Simulation summary

Crystal, System, Theory, Remark, log10 of the Ru(0001)/SiOCH uptake rate ratio at 150 °C, log10 of the Ru(0001)/SiOCH uptake rate ratio at 250 °C, log10 of the Ru(0001)/SiOCH uptake rate ratio at 350 °C
"bare Ru(0001) versus methylated amorphous SiO2 (a model of SiOCH), with 2.8 Si-CH3 and 1.4 OH per nm²", "initial uptake of bis(2,4-dimethylpentadienyl)ruthenium after the inhibitor acetic acid (100 Pa; a full layer wherever it stays), precursor at 10 Pa", transition-state theory on rev-vdW-DF2//r2SCAN+rVV10 (no better than guessing on published processes), "this method missed its lab check on sticking probabilities; first steps on ideal surfaces, not a film's selectivity; one patch of a glass that a learned potential made; the slab may have a lower form; this approach missed its lab check on selectivity; uptake on Ru(0001) is rough; uptake on SiOCH is rough", -24.9, -20.6, -17.6